Computed values

We ran optB86b-vdW on a parallel SnSe$_2$-on-ZrSe$_2$ heterobilayer sliding from the AbC AbC to the AbC BcA configuration (site order bottom to top, uppercase = anion, coherently strained layers) (remark: not checked against measurements) and found that its lattice constant is 3.796 Å, its change in the electrostatic potential step (vacuum above minus below) is -56.1 mV and its switchable 2D polarization (half the magnitude of the change in the vertical dipole per area) is 0.248 pC/m.